Computed values

Calculations on the step NH$_3$* → NH$_2$* + H* on TMM-precovered Ru(10$\bar{1}$5) (2.2 TMM/nm²) (1.35 nm² cell, tmm: trimethylenemethane) with optB88-vdW//rev-vdW-DF2 (remark: the same calculation in rev-vdW-DF2 missed its lab check on clean surfaces' barriers; the layer rearranges into a lower form than its reference; the layer has a lower arrangement that the search missed; counts from the reactant's rearranged layer; the top may be too high, as its layer is in a higher form than the reactant's; the search may have missed a lower arrangement of the layer) yield an E$_a$ from the adsorbed reactant of 0.91 eV. With RPBE//rev-vdW-DF2, we obtain for the reaction Rh(EtCp)(cod)* → Rh(cyclo[CH2CH2CHCHCH2CHCHCH])(EtCp)* + H* on Rh(111) precovered with 5.7 CO per nm² (1.57 nm² cell, cod: 1,5-cyclooctadiene) (remark: the barrier may be too high, as the path starts above the reactants' lowest state) an E$_a$ from the adsorbed reactant of 1.21 eV and a transition-state destabilization relative to the clean surface, both energies referenced to the gas (positive = less stable) of 0.04 eV.